Computed values

| Formula | Symmetry | Case | Theory | Surface energy per unit area [J m⁻²] |
|---|---|---|---|---|
| monoclinic Tb$_3$Rh$_7$Si$_4$ | C2/m | (001)-oriented surface | r2SCAN | 1.80 |
| Mn2Co3Si | P63/mmc | (20-21) surface | r2SCAN | 2.25 |